First-principles data

Crystal & Space group & Method & Remark & Result \\
\hline
CaRh2Si2 & I4/mmm & DFT-r2SCAN & - & nearest neighbours (Rh–Si) 2.38 Å; nearest neighbours (Ca–Si) 3.15 Å \\
Hf4InC3 & P6_3/mmc & DFT-r2SCAN & - & mean Bader basin volume (Hf) 12.6 Å³; mean Bader basin volume (In) 27.8 Å³; mean Bader basin volume (C) 14.1 Å³ \\
Pd8GeTe2 & C2/m & DFT-r2SCAN & - & reflectance (450 nm) 45 %; reflectance (550 nm) 53 %; reflectance (633 nm) 56 %; reflectance (650 nm) 57 % \\
LiPdRhF6 & P-31c & r2SCAN shifted to the HSE06 gap & - & refractive index at 589 nm (across c) 1.92; refractive index at 589 nm (along c) 1.95 \\
CaAc2B10O19 & C2 & DFT-r2SCAN & - & electrons per atom (filled shells, Ac 6d) 1.0; band centre from the valence band top (filled shells, Ac 6d) -2.77 eV; electrons per atom (filled shells, Ac 5f) 0.4; band centre from the valence band top (filled shells, Ac 5f) -2.31 eV; electrons per atom (filled shells, B 2p) 1.1; band centre from the valence band top (filled shells, B 2p) -5.21 eV \\
LaIr3Al2 & P6/mmm & DFT-r2SCAN & - & electrons per atom (filled shells, Al 3p) 2.1; band centre from the Fermi level (filled shells, Al 3p) -3.91 eV \\
Rb2K3F5 & C2/m & DFT-r2SCAN & - & volume 21 Å³ per atom \\
Rh5Pd & P4/mmm & DFT-r2SCAN & - & width of hyperbolic range 0.00 eV; mean interband ε2 from 800 to 2500 nm 76 \\
ErCoIn5 & P4/mmm & DFT-r2SCAN & - & permittivity at 633 nm (ε1) 10; permittivity at 633 nm (ε2) 36 \\
Y4BiTe2Se & P2/m & r2SCAN+rVV10 & - & interband ε2 (3 eV) 6.1; interband ε2 (5 eV) 8.6 \\
ErCu3O2(SeO3)2Cl & Pmmn & DFT-r2SCAN & - & formation energy -1.4 eV per atom \\
HfCuBi & I4/mmm & r2SCAN+rVV10 & - & width of hyperbolic range 0.00 eV; mean interband ε2 from 800 to 2500 nm 36 \\
Mg3Ti2VN6 & P-1 & DFT-HSE06 & - & sizes of the largest moments within atomic spheres (V) 0.76 μB \\
MgGa2HfO6 & R3 & DFT-r2SCAN & - & gap slope with pressure 55.4 meV/GPa; calculated gap slope with log volume -10.3 eV; calculated least direct gap slope with log volume -10.3 eV; hydrostatic bulk modulus 186 GPa \\
YCl2 & R3m & r2SCAN+rVV10 shifted to the HSE06 gap & - & refractive index at 589 nm (across c) 2.99; refractive index at 589 nm (along c) 2.01 \\
Hf2PdSb & P2_1/m & DFT-r2SCAN & - & mean Bader basin volume (Hf) 15.6 Å³; mean Bader basin volume (Pd) 24.1 Å³; mean Bader basin volume (Sb) 27.5 Å³ \\
CsCo2PuBr8 & R-3 & r2SCAN+U+rVV10 & - & volume 33 Å³ per atom \\
ScIn2Al & P4/mmm & DFT-r2SCAN & - & states at the Fermi level 0.43 per eV per atom \\
PrNiSi2 & Cmcm & DFT-r2SCAN & - & states at the Fermi level per eV per atom of its element (Pr 5d) 0.56; states at the Fermi level per eV per atom of its element (Ni 3d) 0.43; states at the Fermi level per eV per atom of its element (Si 3p) 0.23 \\
C24H20N2O10Pb2 & P-1 & r2SCAN+rVV10 & - & elastic constant (C11) 41.8 GPa; elastic constant (C12) 6.6 GPa; elastic constant (C13) 19.2 GPa; elastic constant (C22) 40.8 GPa; elastic constant (C23) 6.6 GPa; elastic constant (C33) 23.2 GPa \\
ScMgZn4 & F-43m & DFT-r2SCAN & - & reflectance (450 nm) 57 %; reflectance (550 nm) 66 %; reflectance (633 nm) 75 %; reflectance (650 nm) 75 % \\
Nb4C2SbAs & P-6m2 & DFT-r2SCAN & - & shear modulus 104 GPa; Young's modulus 265 GPa; Poisson ratio 0.27; density 8.12 g/cm³; hydrostatic bulk modulus 195 GPa; universal anisotropy index 0.22 \\
Mg5NiAg4 & P4/mmm & DFT-r2SCAN & - & plasma frequency 7.36 eV; rms Fermi velocity 10.3 ×10⁵ m/s; resistivity times mean free path 9.76 ×10⁻¹⁶ Ω m²; lowest plasma frequency 6.98 eV; highest plasma frequency 7.55 eV; resistivity times mean free path along best axis 9.12 ×10⁻¹⁶ Ω m² \\
Ba2NiCu2 & R-3m & r2SCAN+rVV10 & - & volume 28 Å³ per atom \\
HfCuSi2 & P4/nmm & DFT-r2SCAN & - & formation energy -0.5 eV per atom \\
Ca(OH)I & C2/m & r2SCAN+rVV10 & - & distance to the next valence band 0.25 eV \\
Ta6MnRu & I4/mmm & DFT-r2SCAN & metallic, and in good metals electrons carry most of the heat & bulk over shear modulus 2.40; longitudinal sound speed 4.80 km/s; transverse sound speed 2.48 km/s; mean sound speed 2.78 km/s; Debye temperature 325 K; minimum lattice thermal conductivity 0.84 W/(m K) \\
Sr2Ca5Sn3N2 & Cmmm & DFT-r2SCAN & - & states at the Fermi level per eV per atom of its element (Sr 4d) 0.050; states at the Fermi level per eV per atom of its element (Ca 3d) 0.047; states at the Fermi level per eV per atom of its element (Sn 5s) 0.023; states at the Fermi level per eV per atom of its element (Sn 5p) 0.17; states at the Fermi level per eV per atom of its element (N 2p) 0.029 \\
CsGd2F7 & Cmmm & DFT-r2SCAN & - & calculated least direct gap 6.39 eV \\
SrIn6Sn2 & P4/mmm & DFT-r2SCAN & - & electrons per atom (filled shells, In 5s) 1.3; band centre from the Fermi level (filled shells, In 5s) -4.54 eV; electrons per atom (filled shells, In 5p) 1.7; band centre from the Fermi level (filled shells, In 5p) -3.54 eV; electrons per atom (filled shells, Sn 5s) 1.5; band centre from the Fermi level (filled shells, Sn 5s) -7.08 eV \\
CuAu6Ga & I4/mmm & DFT-r2SCAN & - & mean Bader basin volume (Cu) 11.0 Å³; mean Bader basin volume (Au) 18.2 Å³; mean Bader basin volume (Ga) 11.6 Å³ \\
LaNi3PdGa & P2/m & DFT-r2SCAN & - & field gradient Vzz (La) 8.94 ×10²¹ V/m²; field gradient's asymmetry (La) 0.29; quadrupole coupling size (La) 44.5 MHz; highest NQR line (La) 9.46 MHz; field gradient Vzz (Pd) -11.1 ×10²¹ V/m²; field gradient's asymmetry (Pd) 0.79 \\